Computed values

## La2Pt2Mg (space group Immm)
r2SCAN results
bulk modulus K: 83 GPa

## Y2Co2RhSi (space group C2/m)
PET-OMat-S (machine-learned potential) results
bulk modulus K: 131 GPa

## Hg6S5Se (space group P31m)
PBEsol results
bulk modulus K: 58 GPa

## Mg3BN3 (space group P63/m)
PET-OMAD-S (machine-learned potential) results
bulk modulus K: 137 GPa

## tetragonal Al4PNSb2 (space group P-4m2, No. 115)
PBEsol results
bulk modulus K: 75 GPa

## rhombohedral Pd4Cu3 (space group R3, No. 146)
EAM (force field) results
bulk modulus K: 161 GPa

## tetragonal Ag2LiAsTe4 (space group I-4, No. 82)
PET-OMAD-S (machine-learned potential) results
bulk modulus K: 35 GPa

## monoclinic La3YO8 (space group Cm, No. 8)
MACE-MPA-0 (machine-learned potential) results
bulk modulus K: 103 GPa

## orthorhombic Pb8SSe6Te (space group Cmmm, No. 65)
PET-OMAD-S (machine-learned potential) results
bulk modulus K: 47 GPa

## tetragonal lanthanum fluoride selenide
PBEsol results
bulk modulus K: 91 GPa

## tetragonal SrIr2Si2 (space group I4/mmm, No. 139)
PBEsol results
bulk modulus K: 126 GPa

## tetragonal ordered BeSe0.75S0.25 (space group I4mm, No. 107)
rVV10 results
bulk modulus K: 31 GPa

## monoclinic Cd3SbBrCl2 (space group Pm, No. 6)
MACE-MPA-0 (machine-learned potential) results
bulk modulus K: 12 GPa

## VRuSi (space group I4mm)
PET-OMat-S (machine-learned potential) results
bulk modulus K: 210 GPa

## tetragonal LaCu2AsP (space group I4mm, No. 107)
SevenNet-0 (machine-learned potential) results
remark: doubtful: it relaxed to a cell whose proportions differ from the given one's by over 8%
bulk modulus K: 89 GPa

## BaAu2In (space group R-3m)
PET-OMat-S (machine-learned potential) results
bulk modulus K: 45 GPa

## trigonal Mg2Cd4Se5Te (space group P3m1, No. 156)
PET-OMat-S (machine-learned potential) results
bulk modulus K: 43 GPa

## cubic AgCu7 (space group Fm-3m, No. 225)
PBEsol results
bulk modulus K: 159 GPa

## tetragonal CsRbCd2P2 (space group P4mm, No. 99)
PBEsol results
bulk modulus K: 24 GPa

## V2Pd (space group P4/nmm)
PBEsol results
bulk modulus K: 201 GPa

## HfZrMoCo (space group P4mm)
PBEsol results
bulk modulus K: 166 GPa

## trigonal La3Sb2Te (space group P-3m1, No. 164)
r2SCAN results
bulk modulus K: 56 GPa

## hexagonal ZrAuZn4 (space group P6/mmm, No. 191)
PBEsol results
bulk modulus K: 123 GPa

## hexagonal CaPtP (space group P6_3/mmc, No. 194)
PET-OMat-S (machine-learned potential) results
bulk modulus K: 89 GPa